Calculated properties

Crystal & Symmetry & Case & Theory & Remark & Result \\
\hline
N vacancy in the near-interface region of Si$_{3}$N$_{4}$ on polar-face Al$_{0.25}$Ga$_{0.75}$N & - & 1.2 Å into the amorphous Si3N4 from interface 1, the metal face, (0001), of Al0.25Ga0.75N against Si3N4, at a site bonded to 1 Ga + 2 Si & DFT (r2SCAN) & one site in one model; shallow levels aren't counted & charge state with minimum formation energy at the Al$_{0.25}$Ga$_{0.75}$N VBM 3 e; stable charge state at the CBM of Al$_{0.25}$Ga$_{0.75}$N -1 e \\
zinc-blende indium monoarsenide & F$\bar{4}$3m, No. 216 & interstitial molybdenum, with the pure elements as reservoirs & hybrid DFT (HSE06) & a lower state may be missing; a hybrid suits this metal reservoir poorly; not checked against measurements & midgap formation energy 2.90 eV; thermodynamically stable charge state at E$_{F}$ = E$_{VBM}$ + E$_{g}$/2 2 e; charge-state +3 formation energy (E$_{F}$ at the VB maximum) 2.41 eV; charge-state +2 formation energy (E$_{F}$ at the VB maximum) 2.48 eV; charge-state +1 formation energy (E$_{F}$ at the VB maximum) 2.71 eV \\
antipolar orthorhombic (Pbca) ZrO2 with La on 3.12% of the cation sites, Ga on 3.12% of the cation sites and compensating vacancies on 1.56% of the O sites & - & stress-free, one quasi-random Zr30LaGaO63 cell & DFT (PBEsol) & not checked against measurements & shortest edge length of the pseudo-cubic unit cell 5.026 Å; second-longest pseudocubic lattice parameter 5.084 Å; max(a$_{pc}$, b$_{pc}$, c$_{pc}$) 5.246 Å \\
a-InGaZnO (In:Ga:Zn = 2:1:3) & - & Ga atom (bonded to 4 O; 3.77 Å from the defect) at interstitial H (charge -1; as H on metal; nearest metals Zn at 1.7 Å, In at 2.0 Å, Zn at 3.0 Å, In at 3.0 Å and Zn at 3.5 Å) & HSE06 on r2SCAN geometries & such values missed their lab check; a learned potential made the glass; usually not the lowest form at this charge & NQCC C_Q for Ga-71 -9.8 MHz \\
Cu atom dissolved interstitially in amorphous WO$_{3}$ & - & Fermi level at mid-gap & DFT (r2SCAN) & not checked against measurements; a learned potential made the glass & minimum-energy charge state q 2 e \\
clean tungsten (110) surface & - & reaction Hf(NMe2)4 → Hf(NMe2)3* + NMe2* (Hf(NMe2)4 = tetrakis(dimethylamido)hafnium) at a full inhibitor layer of butylphosphonic acid (bound by BuPO3H2 → PC4H10O3* + ½ H2; 5.4 per nm²), 1.48 nm² cell, gas at 10 Pa & transition-state theory on rev-vdW-DF2//r2SCAN+rVV10 & not checked against measurements; a structure isn't fully relaxed; a surface atom is drawn up, over an unknown barrier; from a constrained structure, not a true saddle; its electronic state is in doubt; the inhibitors move aside, over an unknown barrier; with estimated vibrations & log10 of the rate constant from the adsorbed state in s⁻¹ at 250 °C -105.2 \\
wurtzite-type ZnO & - & (0001) film at -3% biaxial strain, lowest unconstrained path found for polarization reversal in 48 formula units & HSE06 on r2SCAN+rVV10 geometries & not checked against measurements & ferroelectric switching energy barrier 71.0 meV per formula unit \\
gaseous W(OH)⁻ & - & quintet, anion of: hydroxotungsten & ωB97X-D3(BJ) & - & zero-point vibrational energy 0.311 eV \\
Cp adsorbed on Al/Ni-terminated NiAl(110) precovered with 0.6 Ni(Cp) per nm² & - & 1.64 nm² cell & rev-vdW-DF2 & - & net QTAIM charge on the adsorbate -0.92 e; adsorbate-induced work function change -0.32 eV; highest-frequency harmonic mode of the adsorbate 3100 cm-1 \\
Si(100)-(2×1), with one OH and one H on each dimer, and every OH on the same side of the row & - & band of the bend of OH bonded to Si (mixed with the motion of the slab's own bonds; 4 modes per cell), 1.2 nm² cell & r2SCAN+rVV10 & not checked against measurements; this method's intensities are noisy on Si and Ge, and weak ones by twofold or more & IR intensity per cell with the field normal to the surface 72 km/mol \\
beta-Ga2O3 & C2/m & interstitial C, charge +3, spin 1/2, about Cs symmetry, nucleus: Ga with 4 O at 1.79 to 1.96 Å, 2.68 Å from the atom with the most spin & r2SCAN on HSE06 geometries & this charge is never the stable one; the isotropic part lacks core polarization; in a test radical the isotropic part was over 25% off the all-electron value & Fermi contact term for ⁶⁹Ga 184 MHz; Ga-69 dipolar hyperfine constant A$_{dip}$ (A∥ = A$_{iso}$ + 2A_dip) 7.12 MHz \\
gaseous triethoxoaluminium (Al(OEt)3) & - & C atom (bonded to 3 H and C; one of 3 alike), isolated molecule & r2SCAN on r2SCAN+rVV10 geometries & - & Bader atomic charge q(C) in the electronic ground state 0.01 e; final-state Bader charge of C, including the core-hole charge -1.10 e \\